amorphous Al2O3 with 7.2 OH per nm², reaction O-[C3H9Si]* + MoO2(acac)2 → O-MoO(acac)2(O[C3H9Si])* (MoO2(acac)2 = bis(acetylacetonato)dioxomolybdenum) at a full inhibitor layer of (dimethylamino)trimethylsilane (bound by SiMe3(NMe2) + H* → SiC3H9* + C2H7N; 2.7 per nm²), less one molecule per cell,, 1.11 nm² cell
functional: r2SCAN+rVV10
remark: an unconfirmed saddle; one patch of a glass that a learned potential made; the slab has a lower form
shorter forming-or-breaking Si-O distance at the TS: 1.83 Å
longer reacting Si-O distance at the transition state: 2.06 Å
Mo–O distance between the reacting atoms in the transition state: 2.09 Å

amorphous SiO2 with 4.1 OH per nm², reaction O-[C3H9Si]* + Ni(dmap)2 → O-Ni(dmap)* + [C3H9Si]dmap (Ni(dmap)2 = bis(1-dimethylamino-2-propoxo)nickel) at a full inhibitor layer of (dimethylamino)trimethylsilane (bound by SiMe3(NMe2) + H* → SiC3H9* + C2H7N; 2.8 per nm²), 1.45 nm² cell
functional: r2SCAN+rVV10
remark: one patch of a glass that a learned potential made; the slab has a lower form
shorter forming-or-breaking Si-O distance at the TS: 1.84 Å
longer reacting Si-O distance at the transition state: 2.17 Å
shorter forming-or-breaking Ni-O distance at the TS: 1.86 Å
longer reacting Ni-O distance at the transition state: 1.91 Å
Ni–N distance between the reacting atoms in the transition state: 1.95 Å